Calculated properties

CoAl31O48 in R3 by r2SCAN => bulk modulus 257 GPa
trigonal Ga₇Fe₈CoTe₈O₄₈ in P312 by HSE06 => density ρ 6.13 g cm⁻³, E_hull (compound itself excluded from the hull) 68 meV atom⁻¹
orthorhombic PbCa₃S₄ in Pmmm by r2SCAN+rVV10 => ΔE_f -2.02 eV/atom
cubic W₂CsO₆ in Fd-3m by r2SCAN => volume per atom 15.3 Å^3/atom
tetragonal VTi₄N₄ in I4/m by r2SCAN => volume per atom 10.3 Å^3/atom
K3Cu3P2 in R-3m by r2SCAN+rVV10 => density ρ 3.40 g cm⁻³, E_hull (compound itself excluded from the hull) -40 meV atom⁻¹, cohesion energy 3.18 eV/atom
Pt3In2Bi in P6/mmm by r2SCAN+rVV10 => ΔE_f -0.30 eV/atom
orthorhombic Ag₂SiSe₂S in Cmc2₁ by a learned potential, on slabs that it relaxed and DFT didn't => area-weighted surface energy of the Wulff shape (MLIP-relaxed slabs, no DFT relaxation) 0.34 J/m^2, percentage area of the dominant form in the equilibrium habit, from slabs optimised with a machine-learned interatomic potential and not DFT 46 %, flatness of the Wulff construction from slabs optimized with a machine-learned interatomic potential and not with DFT 1.67, elongation of the Wulff polyhedron based on surface slabs relaxed by a machine-learned force field instead of DFT 1.19, equilibrium morphology sphericity (slabs optimised by ML potential, not by DFT) 0.83
monoclinic HfO₂ by evGW0 => calculated bandgap energy 6.43 eV [observed: band gap 5.7 eV (monoclinic)]
rhombohedral BiAsSe₃ in R3m by r2SCAN+D4 => bulk modulus 34 GPa
GeAs2Te4 in R-3m by r2SCAN => calculated bandgap energy 0.35 eV
SrMg6Zn3 in P21/m by r2SCAN+rVV10 => density ρ 3.24 g cm⁻³, E_hull (compound itself excluded from the hull) 30 meV atom⁻¹, cohesion energy 1.88 eV/atom, density of states at the Fermi energy 0.38 per eV per atom
rhombohedral In₃Te₂Se₂ in R-3m, (0001)-oriented surface by PBEsol => surface energy 0.06 J/m^2
monoclinic Sn₃SrSe₄ in Pm by r2SCAN+rVV10 => volume per atom 27.9 Å^3/atom
triclinic RuSr₁₆Si₇O₃₂ in P1 by r2SCAN0 => density ρ 4.70 g cm⁻³
trigonal Mg₂CaN₂ in P-3m1, gap: HSE06, wavelength: 589, thickness: 500 by r2SCAN with independent particles and HSE06's gap, at long wavelengths => independent-particle refractive index in the long-wavelength limit 2.20, static birefringence Δn (IPA) 0.085